Computed values

formula  system  functional  remark  A$_{iso}$(⁶⁹Ga) [MHz]  smallest-magnitude principal value of the ⁶⁹Ga hyperfine tensor [MHz]  principal value of A(⁶⁹Ga) with the second-largest magnitude [MHz]  largest-magnitude principal component of the gallium-69 hyperfine interaction [MHz]
a-In–Ga–Zn–O with cation ratio In:Ga:Zn = 1:4:1  Ga atom (neighbours O at 1.78, 1.84 and 1.95 Å; nearest metal Zn at 2.56 Å; 1.5 Å from the defect) with the most spin in its sphere at an O vacancy with one H 3.7 Å away (charge 0; as H on metal; the missing O was bonded to 3 Ga; the metals nearest to the vacant site are Ga at 1.5 Å, Zn at 2.1 Å, Ga at 2.6 Å, Ga at 3.1 Å and In at 4.0 Å)  r2SCAN  not checked against measurements; a learned potential made the glass; this method's Ga and In couplings were 30 to 70% too small in two measured radicals; the isotropic part lacks core polarization; this form is never the stable one in HSE06  1214  1140  1149  1352